transition-state theory with Eckart tunneling on CCSD(T)//ωB97X-D3(BJ) run on the gas-phase insertion MoF6 + SiCl2 → Mo(SiCl2F)F5 (remark: the same calculation in ωB97M-V missed its lab check on rates; may be far slower at low pressure; its basis overbinds saddles with such heavy atoms, so the barrier is probably too low) finished: log10 of the bimolecular rate constant in cm³/(molecule·s) at 100 °C (high-pressure limit) = -20.0, log10 of the bimolecular rate constant in cm³/(molecule·s) at 200 °C (high-pressure limit) = -18.8, log10 of the bimolecular rate constant in cm³/(molecule·s) at 300 °C (high-pressure limit) = -17.9, log10 of the bimolecular rate constant in cm³/(molecule·s) at 400 °C (high-pressure limit) = -17.4
HSE06 run on m-HfO2, Sn dopant on a Hf site, charge +1, spin 1/2, about C1 symmetry, nucleus: Sn with 7 O at 2.03 to 2.33 Å, part of the defect, 2.16 Å from the atom with the most spin finished: atomic spin population (Voronoi partitioning) = -0.006 electrons, PAW-sphere s spin population of the atom = -0.003 electrons, net p-electron spin within the atom's projector augmented-wave sphere = -0.006 electrons, integrated d spin density inside the atomic PAW sphere = -0.002 electrons, f-projected spin magnetization within the atom's PAW sphere = 0.001 electrons
RPBE ΔSCF on r2SCAN+rVV10 geometries run on adsorbate-free Mo(110), C atom (bonded to 3 H and Si, and to Mo of the surface; one of 2 alike) of intact adsorbed SiMe3(NHSiMe3), coverage 0.89 per nm² (remark: its lab check passed, but had no case like this) finished: C 1s BE (vs. EF, one-point calibration to experiment) = 284.09 eV
PBE0-D3(BJ) run on gaseous Ru(hfac)3, hfac: hexafluoroacetylacetonato finished: shortest Ru-O bond in the coordination sphere of the central atom = 1.987 Å, maximum Ru-O distance between the central atom and its ligands = 2.009 Å, IAO partial charge of the central Ru atom = 1.29 e, QTAIM charge on the central Ru = 1.74 e
HSE06 run on Lu3Ni6Si2 in Im-3m, No. 229, r2SCAN structure finished: ρ₀ × λ, isotropic constant electron mean free path = 104 ×10⁻¹⁶ Ω m²
LAK on r2SCAN geometries run on amorphous oxide with a metal composition of In:Ga:Zn = 1:1:4, In atom (bonded to 5 O and 1 H; to 5 O without the defect; 2.32 Å from the defect) at interstitial H (charge -1; as H on metal; nearest metals Ga at 1.5 Å, In at 2.3 Å, Zn at 2.5 Å, Zn at 2.5 Å and Zn at 3.1 Å) (remark: such values missed their lab check, which had only other elements; a learned potential made the glass; usually not the lowest form at this charge; includes a lasting rearrangement of the glass) finished: ¹¹⁵In quadrupole coupling C_Q (eQV_zz/h) = -140 MHz
optB86b-vdW run on parallel bilayer of PtSe2 midway between AbC AbC and AbC BcA stacking, sites lettered from the bottom, anions in capitals (remark: not checked against measurements; sensitive to the choice of valence shells) finished: total energy relative to the AbC AbC-stacked bilayer = 57.97 meV per unit cell, interlayer distance between facing atomic planes = 3.034 Å
ωB97M-V//ωB97X-D3(BJ) run on gaseous Al(NMe2), name: (dimethylamido)aluminium finished: contribution of aluminum 3s atomic orbitals to the molecular orbital that loses an electron on vertical ionization = 57 %, contribution of aluminum 3p atomic orbitals to the molecular orbital that loses an electron on vertical ionization = 19 %, contribution of nitrogen 2p atomic orbitals to the molecular orbital that loses an electron on vertical ionization = 11 %, contribution of nitrogen 2s atomic orbitals to the molecular orbital that loses an electron on vertical ionization = 4 %, RMS radius of the vertically ionized orbital = 1.7 Å
HSE06 on r2SCAN geometries run on amorphous InGaZnO4 (cooled at 270 K/ps), Ga atom (bonded to 4 O; to 5 O without the defect; 2.31 Å from the defect) at an O vacancy holding one H (charge -1; as H on metal; the missing O was bonded to 1 In, 1 Ga and 1 Zn; nearest metals Zn at 1.6 Å, In at 2.0 Å, Ga at 2.5 Å, Zn at 3.1 Å and Zn at 3.5 Å) (remark: such values missed their lab check; a learned potential made the glass; it may ionize in a larger cell; metals trap two of the electrons, and in HSE06 such forms are almost never as stable as charge +1; includes a lasting rearrangement of the glass) finished: NQCC C_Q for Ga-71 = 26.7 MHz
rev-vdW-DF2 run on Q³ α-cristobalite SiO2(101) surface (4.9 SiOH nm⁻²), band of the C-C stretch of CH bonded to two C (mixed with the bend of CH bonded to two C; skeletal bend at Si bonded to C and three O; the 3rd highest in wavenumber of 4 such; one mode per cell) at the reacting site after the step O-H* + SiPh(OMe)3 → O-SiPh(OMe)2* + MeOH, 1.6 nm² cell (remark: such values missed their lab check in r2SCAN+rVV10; the product may have lower forms) finished: harmonic frequency = 1294 cm^-1
RPBE on rescaled r2SCAN geometries run on Ir in Fm-3m, No. 225, suspended (110)-oriented film, 1.09 nm in thickness,, 8 atomic layers, with 9.5 Cl atoms/nm² adsorbed in an ordered layer on the top face (remark: functionals differ widely on its moments) finished: maximum atomic magnetic moment = 0.00 Bohr magnetons
DD-PBE0 run on single F-for-O substitution in amorphous-phase In2O3, at an O site originally bonded to In at 2.05 Å, In at 2.11 Å, In at 2.20 Å, In at 2.23 Å, Fermi level at the conduction band minimum, against ½F2 and ½O2 (remark: a learned potential made the glass; not checked against measurements; one site in one model; the ion has left its site, so it's more like an interstitial near a neutral vacancy) finished: ΔEf (charge -1) = 0.56 eV